Cu3V2Sb4 [P63/mmc], -2.25% uniaxial strain along [1-100] / DFT (PBEsol) / calculated band gap 0.00 eV
intermetallic AgCuCoSn [F-43m], at a pressure of 10 GPa / WC / calculated band gap 0.00 eV